Computed values

HISS run on Hf2NbBi in #123 finished: bulk modulus = 131 GPa